Computed values

Formula & Space group & System & Method & Remark & Highest zone-center phonon [cm-1] \\
\hline
V₃Ag & #65 & - & HSE06 & without LO-TO splitting & 254 \\
Hf2V3Pt & R-3m & +0.75% uniaxial strain along [0001] & PET-OMAD-S (machine-learned potential) & without LO-TO splitting & 312 \\
D022 vanadium trialuminide & - & uniaxial ε_[100] = +1.6%, ε⊥ = 0 & MACE-MPA-0 (machine-learned potential) & without LO-TO splitting & 316 \\
γ''-NbNi₃ & #139 & uniaxial ε_[001] = +2%, ε⊥ = 0 & HSE06 & without LO-TO splitting & 247 \\
ZrSi2-type hafnium digermanide & - & - & PBEsol & without LO-TO splitting & 240 \\
Zn5STe4 & R3m & +2.25% shear strain between [11-20] and [0001] & HSE06 & without LO-TO splitting & 305 \\
AuGaTe₂ & #122 & constrained to the AuInTe₂ lattice & PBEsol & without LO-TO splitting & 167 \\
Ba₂GeTe₂F₂ & #115 & - & r2SCAN & without LO-TO splitting & 248 \\